{"compound": "COH adsorbed on Si-terminated C49-TiSi2(021) (axes a < c < b)", "method": "rev-vdW-DF2", "shortest adsorbate-to-substrate C–Si bond distance [Å]": 1.86, "shortest adsorbate-to-substrate C–Ti bond distance [Å]": 2.52, "d(C–O) in the adsorbate [Å]": 1.41, "d(O–H) in the adsorbate [Å]": 0.98}